Simulation summary

DFT-r2SCAN gives MgNbO6Sr2 (No. 12) (-3% (001) biaxial strain) a volume of 12.3 Å³ per atom.